{"formula": "Ge1 Lu2 Mg1 O6", "sg": "R-3", "xc": "DFT (PBEsol)", "crystal density [g/cm^3]": 8.269, "average nearest-neighbour interatomic distance [Å]": 1.965, "lattice parameter along the a axis [Å]": 5.396, "unit-cell parameter c [Å]": 12.97, "mean Lu-site bond distance (CN = 3) [Å]": 2.167}